Calculated properties

formula; space group; system; theory; remark; result
BiSbSe3; -; two-dimensional (2D) nanosheet; PBE0@PBE; doubtful; ionization potential (IP) 6.3 eV
Rb5Cl4I; P4/mmm; -; LDA; -; calculated minimum direct band gap 3.483 eV
orthorhombic Si2GeO6; No. 21; biaxially strained by -0.8% in the (001) plane; PBE; doubtful; directionally averaged hole effective mass (harmonic mean) 2.801 m₀
TaVWC2; R3m; -; PBE; -; calculated bandgap energy 0.0 eV